Relaxed structures from a DFT study of the reaction Ru(EtCp)2* → Ru(cyclo[C(CH2CH3)CCHCHCH])(EtCp)* + H* on Ru(10-15) precovered with 5.9 NH per nm²

They can include metastable forms and reference structures, such as a clean host or a free molecule. Learned potentials proposed many of the starting structures, and made any amorphous part.

A slab (H10N10Ru100), relaxed in rev-vdW-DF2 with the first 50 atoms held:
120
Lattice="14.2115 0 0 -6.4626 11.9131 0 0 0 25" pbc="T T F"
Ru 7.378 0.919 6
Ru 6.086 3.301 6
Ru 4.793 5.684 6
Ru 3.501 8.067 6
Ru 2.208 10.449 6
Ru 0.273 0.148 6.134
Ru -1.02 2.53 6.134
Ru -2.312 4.913 6.134
Ru -3.605 7.296 6.134
Ru -4.897 9.678 6.134
Ru 4.793 1.058 6.803
Ru 3.501 3.441 6.803
Ru 2.208 5.824 6.803
Ru 0.916 8.206 6.803
Ru -0.377 10.589 6.803
Ru 11.899 0.287 6.937
Ru 10.607 2.67 6.937
Ru 9.314 5.053 6.937
Ru 8.022 7.435 6.937
Ru 6.729 9.818 6.937
Ru 2.208 1.198 7.607
Ru 0.916 3.581 7.607
Ru -0.377 5.963 7.607
Ru -1.669 8.346 7.607
Ru -2.962 10.729 7.607
Ru 9.314 0.427 7.741
Ru 8.022 2.81 7.741
Ru 6.729 5.192 7.741
Ru 5.437 7.575 7.741
Ru 4.144 9.957 7.741
Ru -0.377 1.338 8.411
Ru -1.669 3.72 8.411
Ru -2.962 6.103 8.411
Ru -4.254 8.485 8.411
Ru -5.547 10.868 8.411
Ru 6.729 0.567 8.544
Ru 5.437 2.949 8.544
Ru 4.144 5.332 8.544
Ru 2.852 7.714 8.544
Ru 1.559 10.097 8.544
Ru 11.25 1.477 9.214
Ru 9.957 3.86 9.214
Ru 8.665 6.242 9.214
Ru 7.372 8.625 9.214
Ru 6.08 11.008 9.214
Ru 4.144 0.706 9.348
Ru 2.852 3.089 9.348
Ru 1.559 5.471 9.348
Ru 0.267 7.854 9.348
Ru -1.026 10.237 9.348
Ru 8.676 1.622 10.015
Ru 7.394 4.006 10.04
Ru 6.079 6.39 10.005
Ru 4.795 8.759 10.005
Ru 3.512 11.16 10.04
Ru 1.57 0.844 10.122
Ru 0.266 3.236 10.111
Ru -1.02 5.605 10.109
Ru -2.314 8.003 10.122
Ru -3.618 10.371 10.132
Ru 6.081 1.747 10.792
Ru 4.775 4.144 10.772
Ru 3.481 6.514 10.778
Ru 2.2 8.892 10.772
Ru 0.902 11.293 10.793
Ru 13.164 0.975 10.933
Ru 11.914 3.378 10.946
Ru 10.581 5.737 10.933
Ru 9.316 8.135 10.937
Ru 8.023 10.521 10.936
Ru 3.451 1.881 11.598
Ru 2.145 4.261 11.604
Ru 0.862 6.623 11.604
Ru -0.419 9.016 11.599
Ru -1.728 11.399 11.588
Ru 10.617 1.09 11.841
Ru 9.289 3.539 11.842
Ru 8.036 5.846 11.839
Ru 5.408 10.696 11.84
Ru 6.763 8.293 11.873
Ru 0.886 2.077 12.317
Ru -0.342 4.44 12.325
Ru -1.654 6.756 12.318
Ru -2.854 9.203 12.369
Ru -4.184 11.648 12.368
Ru 6.564 3.604 12.55
Ru 5.272 5.961 12.565
Ru 3.995 8.316 12.565
Ru 2.724 10.683 12.55
Ru 7.908 1.206 12.652
Ru 12.662 2.235 13.106
Ru 11.364 4.63 13.106
N 9.558 2.099 13.204
Ru 4.118 3.776 13.234
Ru 2.851 6.172 13.22
N 6.932 6.795 13.213
Ru 10.048 6.937 13.198
Ru 1.536 8.539 13.234
N 5.601 9.251 13.213
Ru 8.833 9.418 13.222
Ru 7.418 11.786 13.195
Ru 5.459 1.434 13.336
Ru 0.303 10.94 13.337
N 11.888 0.31 13.424
N 9.327 5.03 13.425
N -3.728 8.639 14.095
N -5.131 11.226 14.098
H 9.893 2.28 14.161
H 7.224 6.932 14.189
H 5.875 9.42 14.189
H 11.378 0.006 14.265
H 8.794 4.768 14.265
N 6.973 0.698 14.397
N 5.653 3.195 14.357
N 1.884 10.142 14.357
H -3.275 8.831 14.996
H -4.725 11.501 14.999
H 5.969 3.331 15.322
H 2.171 10.332 15.323
H 7.277 0.863 15.364
